Calculated properties

Compound	Space group	Case	Method	Result
orthorhombic CaZnSnSe4	#39	-	PET-MAD-S 1.6 (machine-learned potential)	modulus of rigidity (Hill average) 15.79 GPa; E_VRH 39.91 GPa; highest Γ-point phonon frequency of the simulation cell 252.7 cm^-1; Poisson's ratio (Hill) 0.264; longitudinal sound velocity vl (polycrystalline) 3.298 km s⁻¹; vt (polycrystal) 1.869 km s⁻¹
tetragonal SnSiO4	#113	-	DFT-LDA	computed band-gap energy 1.46 eV
In16Se11S	Pm	-	GGA-PBEsol	computed band-gap energy 0.00 eV
trigonal ThRhAl	#157	Co(Rh) defect (next to 6 Al and 3 Th), 1 in 9	r2SCAN+SOC	N(E) within ~0.4 eV of EF 0.605 states/eV per atom